IrNi4CuAl4 (space group Cm), -1.5% biaxial strain in the (100) plane
functional: PET-OMat-S (machine-learned potential)
E_strained − E_unstrained: 5.025 meV/atom
mean in-plane normal stress in the tension-positive convention: -4.516 GPa

SrIrNi (space group Imma, No. 74), [100] axis strained by +1.6%, remaining dimensions unchanged
functional: PET-OMat-S (machine-learned potential)
E_strained − E_unstrained: 3.126 meV/atom
tension-positive uniaxial stress: 3.382 GPa

pyrite-type tin dioxide (space group Pa-3, No. 205), strained +3.38% in shear between [110] and [001]
functional: MACE-MPA-0 (machine-learned potential)
E_strained − E_unstrained: 4.005 meV/atom
shear stress τ: 3.301 GPa

PbHfS3 (space group R-3), +0.75% shear strain between [11-20] and [0001]
functional: GGA-PBEsol
E_strained − E_unstrained: 0.081 meV/atom
shear stress τ: 0.147 GPa

Ag3CuSe2 (space group R32, No. 155), (11-20) biaxial strain, ε = -1.5%
functional: r²SCAN+SOC
E_strained − E_unstrained: 2.619 meV/atom
mean in-plane normal stress in the tension-positive convention: -1.350 GPa

Ca2NCl (calcium nitride chloride) (space group R-3m, No. 166), strained +4.5% in shear between [1-100] and [11-20]
functional: PET-OMat-S (machine-learned potential)
E_strained − E_unstrained: 5.489 meV/atom
shear stress τ: 2.007 GPa

Bi3As5Te6 (space group Pm, No. 6), biaxially strained by +2% in the (001) plane, cell otherwise fixed
functional: N12
E_strained − E_unstrained: 5.436 meV/atom
mean in-plane normal stress in the tension-positive convention: 1.518 GPa

IrCo4Ni2 (space group R3m, No. 160), biaxially strained by -3% in the (0001) plane, cell otherwise fixed
functional: PET-OMat-S (machine-learned potential)
E_strained − E_unstrained: 35.76 meV/atom
mean in-plane normal stress in the tension-positive convention: -17.70 GPa